Simulation summary

AlB2-type YSi<sub>2</sub>(10-11)/hexagonal Nb<sub>5</sub>N<sub>6</sub>(10-10) interface by r2SCAN+rVV10 => work of separation 2.68 J/m², shortest distance across 1.81 Å, contact potential 0.51 eV
Au(111) on NaF(001) (rock salt structure) by r2SCAN+rVV10 (remark: this method failed a lab check: a work of adhesion's change between two substrates) => work of separation 0.39 J/m², work of adhesion (at most twice the metal's surface energy) 0.39 J/m², contact angle 133 degrees
I-42d CdGeAs2(101) on Pnnm FeAs2(010) by r2SCAN+rVV10 => work of separation 0.71 J/m², shortest distance across 2.59 Å, interface dipole -0.39 eV
I4/mcm Ta2Ni(211) on P4mm BaTiO3(210) by r2SCAN+rVV10 with HSE06 band edges (remark: this method failed a lab check: a barrier's change between two metals on one substrate) => electron barrier 0.13 eV, hole barrier 3.16 eV
Pnma Sb2Se3(100) on Pnma CaZrO3(001) by r2SCAN+rVV10 => work of separation 0.51 J/m², shortest distance across 2.28 Å, interface dipole 0.35 eV
V<sub>3</sub>B<sub>2</sub>/ZnO(0001) by DFT (r2SCAN) => interface energy -0.73 J/m²
hexagonal YCu<sub>5</sub>(10-10)/cubic BaO(100) interface by r2SCAN+rVV10 (remark: this method failed a lab check: work of separation) => work of separation 1.16 J/m²
trigonal Te(10-10)/cubic HfO<sub>2</sub>(110) interface by r2SCAN+rVV10 => work of separation 0.50 J/m², shortest distance across 2.54 Å, interface dipole 0.04 eV
monolayer TiS3 on TiN(100) by r2SCAN+rVV10 => unrelaxed work of separation 1.061 J/m², spacing 2.82 Å, work function of the contact 2.891 eV, change of vacuum level on adding the sheet 1.964 eV
BaTiO<sub>3</sub>/NaNbO<sub>3</sub> heterojunction grown on KTaO<sub>3</sub>(001) by a dielectric-dependent hybrid with spin–orbit coupling (remark: this method failed a lab check: barrier for electrons) => electron barrier from the first layer into the second -0.125 eV
tetragonal Ga<sub>2</sub>AsP(100) [zincblende (110)]/cubic AlP(110) interface by r2SCAN+rVV10 => work of separation 2.22 J/m², shortest distance across 2.35 Å, interface dipole 0.12 eV
cubic GaN(110) on SiC(110) [F-43m] by r2SCAN+rVV10 with HSE06 band edges (remark: this method missed its lab check) => conduction offset (film less substrate) -0.09 eV [experiment: the interface of SiC with GaN: conduction band offset 0.62 eV (in size, on 6H-SiC, type-II)]
Pm-3m LaPd3(110) on R3m BaTiO3(11-20) by r2SCAN+rVV10 => shortest distance across 2.52 Å, interface dipole -0.06 eV
hexagonal MoTe<sub>2</sub>(0001)/tetragonal CdZnTe<sub>2</sub>(112) [zincblende (110)] interface by r2SCAN+rVV10 => work of separation 0.22 J/m², shortest distance across 3.81 Å, interface dipole -0.02 eV
Bi(0001) on BP(110) (zinc blende structure) by r2SCAN+rVV10 => spacing 1.83 Å
monoclinic ZnSiO<sub>3</sub>(100)/cubic ZnS(110) interface by r2SCAN+rVV10 => work of separation 0.85 J/m², shortest distance across 2.01 Å, interface dipole -0.59 eV
orthorhombic Al<sub>4</sub>CO<sub>4</sub>(110)/orthorhombic SrCaSi(100) interface by r2SCAN+rVV10 => work of separation 1.68 J/m², shortest distance across 2.20 Å, interface dipole 1.77 eV
P6/mmm NbAu2(11-20) on R-3m SnSb2Te4(0001) by r2SCAN+rVV10 (remark: this method failed a lab check: work of separation) => work of separation 1.27 J/m²
ZrW2 on SiGe(001) by DFT (r2SCAN) => interface energy 0.13 J/m²
cubic AlAs(110)/tetragonal Ga<sub>2</sub>AsP(112) [zincblende (110)] interface, fit 2 by r2SCAN+rVV10 => work of separation 1.94 J/m², shortest distance across 2.37 Å, interface dipole -0.11 eV
hexagonal CdSe(10-10) on tetragonal BaS<sub>3</sub>(100) by r2SCAN+rVV10 with HSE06 band edges => valence offset (film less substrate) 0.08 eV, conduction offset (film less substrate) -0.92 eV
ZrPd<sub>3</sub>/InP(100) by r2SCAN with HSE06 band edges (remark: this method failed its lab check) => electron barrier 0.42 eV, hole barrier 0.92 eV
YAg/α-Ga<sub>2</sub>O<sub>3</sub>(0001) by r2SCAN with HSE06 band edges (remark: this method failed its lab check) => electron barrier -0.20 eV, hole barrier 4.82 eV
half-Heusler LiAlGe(110)/tetragonal ThOSe(001) interface by r2SCAN+rVV10 => work of separation 0.68 J/m², shortest distance across 2.41 Å, interface dipole -0.97 eV